DFT results

Compound, Space group, System, Method, Remark, Result
Si(SO4)2, Pnnm, -, HSEsol, -, atomic volume 10.5 Å3/atom
ZnAl2SnP4, I-4, hydrogen interstitial, r²SCAN+rVV10, -, V(host + one H atom) − V(host) 10.6 Å³; total magnetic moment of the cell with one extra H atom relative to the pristine cell 0.00 Bohr magnetons
Zn9O8(OH)F(001) slab, P2_1, -, "HSE06, as a correction to r²SCAN+rVV10", -, ionization potential from the HSE06 hybrid functional 8.59 eV; HSE06 electron affinity of the most stable surface 5.97 eV
Er2S3, Pnma, vacancy on the sulfur sublattice, a hydrogen-like model (on r²SCAN's band mass), a hydrogen-like estimate; 4f levels left out, distance of the deepest anion-vacancy transition level from the closest band edge in HSE06 0.08 eV; EC − ED (HSE06) 0.02 eV
K2MgGeS4, Fddd, -, r²SCAN+rVV10, -, atomic volume 26.5 Å3/atom
LiCrF6(210) slab, Pna2_1, -, r²SCAN+U+rVV10, -, E_vac − E_VBM 8.99 eV
Tl2Ge7S8, P2_1/c, -, vdW-DF3-opt2, -, exfoliation energy 20.8 meV/Å²
Co2MnSb, Cmcm, -, r²SCAN, -, formation energy -0.08 eV/atom
Pb3ZrTi2O12, P2/c, -, HSE, -, computed band gap 1.90 eV
Nb9Ga4C6, P-31m, -, r²SCAN, -, formation energy -0.39 eV/atom
AlCr3O6, R-3, -, r²SCAN, -, site magnetic moment (max.) 2.39 Bohr magnetons; saturation magnetisation μ_0M_s 0.00 T; energy of the lowest non-ferromagnetic order relative to the ferromagnetic state -6.5 meV per magnetic atom
gamma-CuMoO4, -, -, r²SCAN+U, -, formation energy -1.54 eV/atom